DFT results

MnGe2 (I4/mcm, no. 140)
functional: MACE-MPA-0 (machine-learned potential)
ΔHf: -0.04 eV per atom